First-principles data

Task: estimate the LDA result for NiCoFe$_{2}$ (001) in Cmcm (t$_{film}$ = 6.2 Å) (remark: doubtful: it includes the strain energy of another functional's geometry).
Answer: surface energy 2.6 J/m²

Q: What does GGA-PBEsol give for CdSnSbBi (11$\bar{2}$0) in R3m (t$_{film}$ = 9.4 Å)?
A: The surface energy is 0.4 J/m².

Q: What does WC give for D0a Ni$_{3}$Ta (100) (t$_{film}$ = 8.4 Å) (remark: doubtful: it includes the strain energy of another functional's geometry)?
A: The surface energy is 2.5 J/m².

Task: estimate the GGA-PBEsol result for orthorhombic palladium monogermanide (001) (t$_{film}$ = 6.2 Å).
Answer: surface energy 1.4 J/m²

Experiment gives Ag (Fm-3m) a mean surface energy of 1.12 J/m² (polycrystal).
Q: What does SCC-DFTB (tight binding) give for 4H-silver (0001) in P6$_{3}$/mmc (t$_{film}$ = 7.0 Å)?
A: The surface energy is 1.1 J/m².

As measured, SiO2 (phase not stated) has a mean surface energy of 0.287 J/m².
Q: What does r2SCAN+D4 give for rutile-type silica (110) (t$_{film}$ = 5.9 Å) (remark: doubtful: it includes the strain energy of another functional's geometry)?
A: The surface energy is 1.4 J/m².

Q: What does GGA-PBE give for gallium phosphate (100) in I$\bar{4}$ (t$_{film}$ = 7.4 Å) (remark: doubtful: it includes the strain energy of another functional's geometry)?
A: The surface energy is 0.9 J/m².

Q: What does r²SCAN give for the (001) surface of CuZr2 in I4/mmm (16.6 Å film)?
A: The surface energy is 2.3 J/m².

Q: What does GGA-PBEsol give for the (111) surface of CrAu3 in Pm-3m (4.7 Å film)?
A: The surface energy is 1.1 J/m².

Q: What does CHGNet 0.3.0 (machine-learned potential) give for corundum vanadium sesquioxide (0001) in R$\bar{3}$c (t$_{film}$ = 4.7 Å)?
A: The surface energy is 1.0 J/m².

Q: What does RPBE give for AlIn$_{2}$Cu$_{3}$O$_{6}$ (100) in C2/m (t$_{film}$ = 10.1 Å) (remark: doubtful: it includes the strain energy of another functional's geometry)?
A: The surface energy is 1.0 J/m².

Q: What does PET-OMAD-S (machine-learned potential) give for monoclinic indium germanate (110) (t$_{film}$ = 10.6 Å)?
A: The surface energy is 0.9 J/m².

Task: estimate the GGA-PBEsol result for the (110) surface of fluorite-type PtAl2 in Fm-3m (12.6 Å film) (remark: doubtful: it includes the strain energy of another functional's geometry).
Answer: surface energy 1.5 J/m²

Task: estimate the LDA result for the (11-20) surface of WSiC2 in R3m (9.3 Å film) (remark: doubtful: it includes the strain energy of another functional's geometry).
Answer: surface energy 2.3 J/m²

As measured, HfC (phase not stated) has a mean surface energy of 2.13 J/m² (1723 K, multiphase equilibrium).
Task: estimate the LDA result for zincblende hafnium carbide (110) (t$_{film}$ = 14.1 Å) (remark: doubtful: it includes the strain energy of another functional's geometry).
Answer: surface energy 2.4 J/m²

Q: What does GGA-PBE give for the (0001) surface of Fe2PtNi9 in P-3m1 (18.6 Å film)?
A: The surface energy is 2.1 J/m².